According to DFT-HSE06, Ti on Ga's site in zinc-blende GaP (F-43m) (charge 0, spin 1/2, about D2 symmetry, nucleus: P with 3 Ga at 2.35 to 2.37 Å and 1 Ti at 2.42 Å, 2.42 Å from the atom with the most spin, mean of 4 alike) (remark: the isotropic part lacks core polarization) has a smallest-magnitude principal value of the ³¹P hyperfine tensor of -47.6 MHz, a ³¹P hyperfine parameter Ayy (principal value of intermediate magnitude) of -50.4 MHz and a ³¹P HFC Azz (principal value of largest magnitude) of -59.7 MHz. At the r2SCAN+rVV10 level, Re_2 cluster supported on a MoSe2 monolayer (unreacted adsorbed state) (remark: this method missed its lab check; rests on an intact structure that is metastable against reacting with the surface; the flat form isn't level) shows an E_upright/heaped − E_flat of -0.64 eV.